{"formula": "Lu2H2TeSe", "sg": "Pmc21, #26", "xc": "r2SCAN", "formation energy [eV/atom]": -1.35}
{"formula": "Mg2Hg", "sg": "Pnma", "xc": "PBE", "formation energy [eV/atom]": -0.21, "experiment": "Mg2Hg (phase not stated): formation enthalpy = -79.9 kJ/mol (298 K, Knudsen effusion mass spectrometry)"}
{"formula": "Na2Fe3O6", "sg": "P-1", "xc": "r2SCAN", "formation energy [eV/atom]": -1.65}
{"formula": "Al2Co2Lu", "sg": "P-3m1, #164", "xc": "r2SCAN", "formation energy [eV/atom]": -0.19}
{"formula": "monoclinic NaSbS2", "sg": "C2/c", "xc": "r2SCAN+rVV10", "formation energy [eV/atom]": -0.81}
{"formula": "Cu3CaAs2", "sg": "R-3m, #166", "xc": "HSE06+D3", "formation energy [eV/atom]": -0.38}
{"formula": "HfPbO3", "sg": "P4mm, #99", "xc": "r2SCAN+rVV10", "formation energy [eV/atom]": -2.80}
{"formula": "Nb2NH", "sg": "P3m1, #156", "xc": "r2SCAN", "formation energy [eV/atom]": -0.70}
{"formula": "RbZnAs", "sg": "P63/mmc", "xc": "r2SCAN+rVV10", "formation energy [eV/atom]": -0.57}
{"formula": "CaMoO6Se", "sg": "P3, #143", "xc": "r2SCAN+U", "formation energy [eV/atom]": -1.99}
{"formula": "NaTi2Se3", "sg": "P-3m1", "xc": "r2SCAN", "formation energy [eV/atom]": -1.31}
{"formula": "FeBiO4", "sg": "P2/c, #13", "xc": "r2SCAN", "formation energy [eV/atom]": -1.20}